First-principles data

compound & symmetry & theory & result \\
\hline
germanium(IV) selenide (GeSe2) & Pbcn & r²SCAN & N(E) within ~0.4 eV of E_F 0.113 states/eV per atom; highest phonon frequency at q = 0 for the cell used in the calculation 245.0 cm-1 \\
Pt-Al-Sn compound Pt9Al2Sn & P-3m1 & HISS & N(E) within ~0.4 eV of E_F 0.403 states/eV per atom \\
Ir-Rh-Pt compound IrRhPt10 & I4/mmm & WC & N(E) within ~0.4 eV of E_F 1.490 states/eV per atom \\
NbTaAsSb & Imm2 & HSE & N(E) within ~0.4 eV of E_F 0.222 states/eV per atom \\